| formula | space group | case | functional | remark | result |
|---|---|---|---|---|---|
| Sn2Pb3Si3 | Pm | -2.4% biaxial strain in the (001) plane, other dimensions held | SCAN | - | D(E) averaged from about 0.2 eV below to about 0.2 eV above E_F 0.372 states/eV per atom |
| monoclinic ordered Hf0.5Zr0.25Ti0.25Si | Pm | -0.8% (010) biaxial strain | revPBE | - | D(E) averaged from about 0.2 eV below to about 0.2 eV above E_F 0.249 states/eV per atom |
| monoclinic CoPtNi2 | P2/m | - | LAK | - | D(E) averaged from about 0.2 eV below to about 0.2 eV above E_F 0.539 states/eV per atom; mean Fermi velocity ⟨v_F⟩ 4.321 10⁵ m/s; DOS spin polarization near E_F -48.17 %; maximum spin magnetic moment on a single atom 2.039 μB |
| hexagonal ZrMoN2 | P-6m2 | under 7.5 GPa pressure | DFT (r2SCAN) | - | D(E) averaged from about 0.2 eV below to about 0.2 eV above E_F 0.369 states/eV per atom |
| rhombohedral KDyS2 | R-3m | - | DFT (PBE) | - | D(E) averaged from about 0.2 eV below to about 0.2 eV above E_F 1.195 states/eV per atom; mean Fermi velocity ⟨v_F⟩ 0.557 10⁵ m/s; DOS spin polarization near E_F -99.99 %; maximum spin magnetic moment on a single atom 4.746 μB |
| monoclinic Si2CGe | Pm | under 4.5 GPa pressure | SCAN | - | D(E) averaged from about 0.2 eV below to about 0.2 eV above E_F 0.059 states/eV per atom |
| cubic GdScFe4 | F-43m | under 3 GPa pressure | DFT (PBEsol) | not the ground state | D(E) averaged from about 0.2 eV below to about 0.2 eV above E_F 0.953 states/eV per atom; DOS spin polarization near E_F -7.30 %; maximum spin magnetic moment on a single atom 6.649 μB |
| NiAs-type TiSb | - | [0001] axis strained uniaxially by +3% | AM05 | - | D(E) averaged from about 0.2 eV below to about 0.2 eV above E_F 0.951 states/eV per atom; mean Fermi velocity ⟨v_F⟩ 2.572 10⁵ m/s |
| WP | P-6m2 | at 10 GPa | DFT (r2SCAN) | - | D(E) averaged from about 0.2 eV below to about 0.2 eV above E_F 0.339 states/eV per atom; mean Fermi velocity ⟨v_F⟩ 7.402 10⁵ m/s |
| Pd3NiGe2Si2 | Pm | +2% biaxial strain in the (001) plane | TPSS | - | D(E) averaged from about 0.2 eV below to about 0.2 eV above E_F 0.259 states/eV per atom; total energy per atom referenced to zero strain 7.248 meV/atom; mean in-plane stress (negative in compression) 3.863 GPa |
| MoO2Se | P4/mmm | - | revPBE | doubtful | D(E) averaged from about 0.2 eV below to about 0.2 eV above E_F 0.196 states/eV per atom; mean Fermi velocity ⟨v_F⟩ 4.584 10⁵ m/s |
| hexagonal Pd6GeSi2 | P-62m | - | LAK | - | D(E) averaged from about 0.2 eV below to about 0.2 eV above E_F 0.242 states/eV per atom |
| trigonal CoPdCu | P-3m1 | +0.75% (0001) biaxial strain | PW91 | - | D(E) averaged from about 0.2 eV below to about 0.2 eV above E_F 0.940 states/eV per atom; DOS spin polarization near E_F -63.45 %; maximum spin magnetic moment on a single atom 1.788 μB |
| monoclinic ordered Hf0.75Zr0.25N | C2/m | [010] axis strained uniaxially by -1.5% | DFT (r2SCAN) | - | D(E) averaged from about 0.2 eV below to about 0.2 eV above E_F 0.293 states/eV per atom; total energy per atom referenced to zero strain 3.236 meV/atom; tension-positive uniaxial stress -5.718 GPa |
| tetragonal Bi2Te | P4/nmm | constrained to the Sb2Te lattice | DFT (LDA) | - | D(E) averaged from about 0.2 eV below to about 0.2 eV above E_F 0.601 states/eV per atom |
| cubic Mo | Fm-3m | - | DFT (LDA) | - | D(E) averaged from about 0.2 eV below to about 0.2 eV above E_F 1.297 states/eV per atom; mean Fermi velocity ⟨v_F⟩ 5.422 10⁵ m/s |